{"formula": "MoSi2-type HfPd2", "case": "+2.4% equibiaxial strain in (001)", "xc": "PBE", "remark": "without LO-TO splitting", "top zone-centre optical mode [cm^-1]": 186}
{"formula": "GeGa2Te4", "case": "2D sheet", "xc": "PBE", "remark": "without LO-TO splitting", "top zone-centre optical mode [cm^-1]": 187}
{"formula": "Hg6SSe5", "sg": "P3m1", "xc": "PET-OMat-S (machine-learned potential)", "remark": "without LO-TO splitting", "top zone-centre optical mode [cm^-1]": 229}
{"formula": "Ba2BiNbO6", "sg": "Pmm2", "xc": "SevenNet-0 (machine-learned potential)", "remark": "without LO-TO splitting", "top zone-centre optical mode [cm^-1]": 728}
{"formula": "CdHgS2", "sg": "P3m1", "xc": "PBE", "remark": "without LO-TO splitting", "top zone-centre optical mode [cm^-1]": 296}
{"formula": "ZrVCN", "sg": "P4/mmm", "xc": "MACE-MPA-0 (machine-learned potential)", "remark": "without LO-TO splitting", "top zone-centre optical mode [cm^-1]": 533}
{"formula": "HgZnSeTe", "sg": "P3m1", "case": "-1.5% biaxial strain in the (11-20) plane", "xc": "Stillinger-Weber (force field)", "remark": "without LO-TO splitting", "top zone-centre optical mode [cm^-1]": 295}
{"formula": "CaZn2P2", "sg": "P-3m1", "xc": "PBEsol", "remark": "without LO-TO splitting", "top zone-centre optical mode [cm^-1]": 298}
{"formula": "Nb2MoN3", "sg": "Immm", "xc": "MACE-MPA-0 (machine-learned potential)", "remark": "without LO-TO splitting", "top zone-centre optical mode [cm^-1]": 563}
{"formula": "MoSi2-type AlAu2", "sg": "I4/mmm", "xc": "MACE-MPA-0 (machine-learned potential)", "remark": "without LO-TO splitting", "top zone-centre optical mode [cm^-1]": 173}
{"formula": "Ruddlesden-Popper Ba2SnO4", "sg": "I4/mmm", "xc": "RPBE", "remark": "without LO-TO splitting", "top zone-centre optical mode [cm^-1]": 549}
{"formula": "ordered WS0.5Se1.5", "sg": "P-6m2", "xc": "GFN1-xTB (tight binding)", "remark": "without LO-TO splitting", "top zone-centre optical mode [cm^-1]": 415}